Computed values

Ra2BaF6 [P-3m1, no. 164]
functional: r2SCAN meta-GGA
total magnetic moment per atom: 0.00 μ_B/atom

BC6N [P2221]
functional: r2SCAN+D4
average volume per atom: 5.7 A^3/atom

BaZrGe3O9 [P-6c2, no. 188]
functional: r2SCAN, of the electrons alone, at long wavelengths
refractive index: 1.763
optical birefringence: 0.028

K5Ti3O6F5 [P21, no. 4]
functional: r2SCAN+rVV10
remark: without LO-TO splitting
ω_max(Γ): 899 1/cm

Sr5Hg7Ti12O36 [Imm2, no. 44]
functional: r2SCAN meta-GGA
ΔE_f: -2.66 eV atom⁻¹

Ti2Be [I4/mcm, no. 140]
functional: r2SCAN meta-GGA
ΔE_f: -0.08 eV atom⁻¹

Mg3Pt3Sn2Ge [Imm2, no. 44]
functional: r2SCAN meta-GGA
ΔE_f: -0.69 eV atom⁻¹

V3Re3OsSi [R-3m]
functional: r2SCAN meta-GGA
ρ: 14.31 g/cm³
ΔE vs. competing phases: 27 meV/atom
cohesive energy per atom: 6.59 eV atom⁻¹
Fermi-level density of states: 0.33 per eV per atom

Sr2BeTiO5 [Imma, no. 74]
functional: HSE06 hybrid DFT
calculated smallest direct gap: 3.25 eV

SrAs [P-62m, no. 189]
functional: r2SCAN, of the electrons alone, at long wavelengths
optical birefringence: 0.711
refractive index: 2.712

ScCoC2 [Amm2, no. 38]
functional: PBEsol, Reuss's bound at 300 K
Reuss lower bound on the bulk modulus at T = 300 K from GGA-PBEsol: 169.2 GPa

SrAl7P [I4mm, no. 107]
functional: r2SCAN, for the best-conducting or the mean polarisation
energy of the lowest-lying plasmon mode for the most conducting or the mean polarization: 14.93 eV

CaAlGeH [P3m1, no. 156]
functional: HSE06 hybrid DFT
ΔE_f: -0.51 eV atom⁻¹

NH4Ga(HPO3)2 [P63, no. 173]
functional: r2SCAN meta-GGA
frequency of the highest optical mode at q = 0 neglecting LO–TO splitting: 3460 1/cm
phonon frequency ω of the strongest Raman-active mode with 700 < ω < 1400 cm⁻¹: 1006 1/cm
dS/dΩ of the strongest Raman line within 700–1400 cm⁻¹: 18.9 10⁻⁹ per cm and steradian
total Raman efficiency S_tot in the 700–1400 cm⁻¹ window without LO lines: 62.4 10⁻⁹ per cm and steradian
fraction of the full spectrum's integrated Raman intensity due to the strongest line from 700 to 1400 cm⁻¹: 6 %

ZnIn2I4 [P21, no. 4]
functional: r2SCAN meta-GGA
total magnetic moment per atom: 0.00 μ_B/atom

NaCuTe2 [P4/nmm]
functional: r2SCAN+rVV10
total magnetic moment per atom: 0.00 μ_B/atom